DFT results

Calculations on tetragonal Ti2Co2Ag (P4/mbm, no. 127) (same cell size and shape as Hf2Co2Ag) with DFT-r2SCAN yield a density of states within about 0.2 eV of the Fermi energy of 0.831 states/eV per atom, a shear modulus (VRH average) of 40.59 GPa, a Hill-averaged Young's modulus of 102.9 GPa, an elastic constant C11 of 118.9 GPa, an elastic constant C12 of 68.43 GPa and an elastic constant C13 of 39.29 GPa.